vdW-DF3-opt1 predicts that InKCs2Cl6 [R-3] (remark: doubtful: the cell and its end members may not have kept one structure) has an energy relative to the composition-weighted average of K3InCl6 and Cs3InCl6 in their R-3 forms of -35.52 meV per atom.